When the reaction dmbd* + O* → CH3C(CH)C(CH2)CH3* + OH* on Ru(0001) (dmbd: 2,3-dimethylbutadiene) is calculated with rev-vdW-DF2 (remark: not checked against measurements), the ΔrE for separately adsorbed species is 0.31 eV.